Formula  Space group  Functional  Maximum distance from Zn to its first-shell neighbors [Å]
CdSn₂ZnO₄  Imm2  r²SCAN+D3(BJ)  2.019